Within r2SCAN+rVV10, a gain peak (mostly the bend of CH bonded to two C and Ru; the higher in wavenumber of 2 such) in the infrared difference spectrum (after less before, reacting groups only, field normal to the surface, 20 cm-1 line width) of the step O-H* + Ru(EtCp)(dmpd) → O-Ru(EtCp)* + Hdmpd (dmpd = 2,4-dimethylpentadienyl) on α-cristobalite SiO2(101) with 4.9 single silanols per nm² (1.6 nm² cell) (remark: not checked against measurements; the product may have lower forms) is found to have an IR intensity gained per cell (single-line equivalent at equal height) of 2.5 km/mol.
A gain peak (mostly the O-H stretch of hydrogen-bonded OH bonded to two Al) in the infrared difference spectrum (after less before, reacting groups only, field normal to the surface, 20 cm-1 line width) of the step O-H* + MoCl5 → O-MoCl4* + HCl on hydroxylated (0001) surface of α-Al2O3 at a bridging OH coverage of 15.3 nm⁻² (1.4 nm² supercell) was studied in r2SCAN+rVV10 (remark: not checked against measurements; the product may have lower forms), where its IR intensity gained per cell (single-line equivalent at equal height) equals 12 km/mol.
A gain peak (mostly the O-H stretch of hydrogen-bonded OH bonded to Si) in the infrared difference spectrum (after less before, reacting groups only, field normal to the surface, 20 cm-1 line width) of the step O-H* + SiMe3(NMe2) → O-SiMe3* + HNMe2 on OH-terminated 4H-SiC(0001) (one OH per surface Si atom) (1.0 nm² supercell) was studied in r2SCAN+rVV10 (remark: not checked against measurements; an idealized termination; the product may have lower forms), where its IR intensity gained per cell (single-line equivalent at equal height) equals 82 km/mol.
A gain peak (mostly the C-H stretch of CH3 bonded to N) in the infrared difference spectrum (after less before, reacting groups only, field normal to the surface, 20 cm-1 line width) of the step N-H* + Hf(NEtMe)4 → N-Hf(NEtMe)3* + HNEtMe on β-Si3N4(0001) covered with NH2 (6.0 nm⁻²) and NH (6.0 nm⁻²) (1.5 nm² supercell) was studied in r2SCAN+rVV10 (remark: not checked against measurements; the product may have lower forms), where its IR intensity gained per cell (single-line equivalent at equal height) equals 36 km/mol.
Within r2SCAN+rVV10, a gain peak (mostly the antisymmetric deformation of CH3 bonded to N) in the infrared difference spectrum (after less before, reacting groups only, field normal to the surface, 20 cm-1 line width) of the step O-H* + Hf(NMe2)4 → O-Hf(NMe2)3* + HNMe2 on Ge(100)-(2×1), with one OH and one H on each dimer, and every OH on the same side of the row (1.3 nm² cell) (remark: not checked against measurements; this method's intensities are noisy on Si and Ge, and weak ones by twofold or more; the product may have lower forms) is found to have an IR intensity gained per cell (single-line equivalent at equal height) of 12 km/mol.
A gain peak (mostly the symmetric N-H stretch of weakly hydrogen-bonded NH2 bonded to Al) in the infrared difference spectrum (after less before, reacting groups only, field normal to the surface, 20 cm-1 line width) of the step N-H* + Hf(NMe2)4 → N-Hf(NMe2)3* + HNMe2 on (10-10) face of AlN whose topmost Al atoms each carry one NH2 and whose topmost N atoms each carry one H (0.9 nm² supercell) was studied in r2SCAN+rVV10 (remark: not checked against measurements; noisy force constants; the product may have lower forms), where its IR intensity gained per cell (single-line equivalent at equal height) equals 4.3 km/mol.
Within r2SCAN+rVV10, a gain peak (mostly the Si-H stretch of SiH2 bonded to C and Ge) in the infrared difference spectrum (after less before, reacting groups only, field normal to the surface, 20 cm-1 line width) of the step SiH3CH3(g) → SiH2CH3* + H* (at the two atoms of one dimer (bare Ge and bare Ge)) on Si(001)-(2×1):H surface (termination intact outside the sites involved) (2.4 nm² supercell) (remark: not checked against measurements; this method's intensities are noisy on Si and Ge, and weak ones by twofold or more; the product may have lower forms) is found to have an IR intensity gained per cell (single-line equivalent at equal height) of 33 km/mol.
Within r2SCAN+rVV10, a gain peak (mostly the As-H stretch of AsH bonded to Al and C) in the infrared difference spectrum (after less before, reacting groups only, field normal to the surface, 20 cm-1 line width) of the step AsH2C(CH3)3(g) → AsHC(CH3)3* + H* (at two bonded surface atoms (bare Al and bare As)) on clean AlAs(110) (1.4 nm² supercell) (remark: not checked against measurements; the product may have lower forms) is found to have an IR intensity gained per cell (single-line equivalent at equal height) of 2.3 km/mol.
A gain peak (mostly the umbrella of CH3 bonded to Si) in the infrared difference spectrum (after less before, reacting groups only, field normal to the surface, 20 cm-1 line width) of the step SiMe3(NMe2) → SiMe3* + NMe2* on bare monoclinic HfO2(-111) (1.3 nm² cell) was studied in r2SCAN+rVV10 (remark: not checked against measurements; the product may have lower forms), where its IR intensity gained per cell (single-line equivalent at equal height) equals 13 km/mol.
A gain peak (mostly the Si-H stretch of SiH bonded to two Ge and Si) in the infrared difference spectrum (after less before, reacting groups only, field normal to the surface, 20 cm-1 line width) of the step SiH2Cl2(g) → SiHCl2* + H* (at the two atoms of one dimer (bare Si and bare Si)) on clean Si0.25Ge0.75(001)-2×1 (2.5 nm² cell) was studied in r2SCAN+rVV10 (remark: not checked against measurements; this method's intensities are noisy on Si and Ge, and weak ones by twofold or more; the product may have lower forms), where its IR intensity gained per cell (single-line equivalent at equal height) equals 12 km/mol.
Within r2SCAN+rVV10, a gain peak (mostly the Si-H stretch of SiH3 bonded to Si) in the infrared difference spectrum (after less before, reacting groups only, field normal to the surface, 20 cm-1 line width) of the step SiH4(g) → SiH3* + H* (at the two atoms of one dimer (bare Si and bare Si)) on clean Si0.5Ge0.5(001)-2×1 (2.5 nm² supercell) (remark: not checked against measurements; this method's intensities are noisy on Si and Ge, and weak ones by twofold or more; the product may have lower forms) is found to have an IR intensity gained per cell (single-line equivalent at equal height) of 22 km/mol.
A gain peak (mostly the O-H stretch of OH bonded to three Ru) in the infrared difference spectrum (after less before, reacting groups only, field normal to the surface, 20 cm-1 line width) of the step H2O → OH* + H* (H2O dissociates at a bond to H) on bare Ru(0001) (1.0 nm² cell) was studied in r2SCAN+rVV10 (remark: not checked against measurements; the product may have lower forms), where its IR intensity gained per cell (single-line equivalent at equal height) equals 44 km/mol.